Computed values

We ran r²SCAN with HSE06 band edges on a C atom occupying an O lattice site in Ba3Nb2O2(PO4)4 (P-1) (2i, frac. coords. 0.05 0.19 0.22, growth conditions minimizing the defect's E_form) (remark: further charges may be stable) and found that its E_form at the VBM (q = +4) is -5.62 eV, its E_form at the VBM (q = +3) is -3.42 eV, its E_form at the VBM (q = +2) is -1.41 eV, its E_form at the VBM (q = +1) is 1.33 eV, its E_form at the VBM (q = 0) is 4.58 eV and its E_form at the VBM (q = -1) is 7.75 eV.